First-principles data

1. bare ruthenium(0001), reaction Ru(EtCp)2 → C14H17Ru* + H* (by C-H scission; Ru(EtCp)2 = bis(ethylcyclopentadienyl)ruthenium) at a full inhibitor layer of butylphosphonic acid (bound by BuPO3H2 → PC4H10O3* + ½ H2; 5.7 per nm²), less one molecule per cell,, 1.57 nm² cell: r²SCAN+rVV10 (remark: the reference layer relaxed to a lower form) dTS(C–H), reacting atoms 1.73 Å, dTS(H–Ru), reacting atoms 2.06 Å, dTS(C–Ru), reacting atoms 2.37 Å
2. bare W(110), reaction Mo(PhEt)2 → C16H19Mo* + H* (by C-H scission; Mo(PhEt)2 = bis(ethylbenzene)molybdenum) at a full inhibitor layer of (dimethylamino)trimethylsilane (bound by SiMe3(NMe2) → SiC5H14N* + ½ H2; 2.0 per nm²), less one molecule per cell,, 1.48 nm² cell: r²SCAN+rVV10 dTS(C–H), reacting atoms 1.45 Å, dTS(H–W), reacting atoms 2.04 Å, dTS(C–W), reacting atoms 2.30 Å
3. bare copper(111), reaction HfCp(NMe2)3 → C11H22HfN3* + H* (by C-H scission; HfCp(NMe2)3 = (cyclopentadienyl)tris(dimethylamido)hafnium) at a full inhibitor layer of aniline (bound by aniline → C6H6N* + ½ H2; 5.4 per nm²), less one molecule per cell,, 1.48 nm² cell: r²SCAN+rVV10 (remark: an unconfirmed saddle) dTS(C–H), reacting atoms 1.76 Å, dTS(H–Cu), reacting atoms 3.30 Å, dTS(C–Cu), reacting atoms 4.59 Å